Compound	Space group	Case	Theory	Formation energy [eV per atom]
TiAlRu	Pmma	2 + 2 superlattice	r²SCAN	-0.5
TaMnNi2	I4/mmm, no. 139	-	rSCAN	-0.2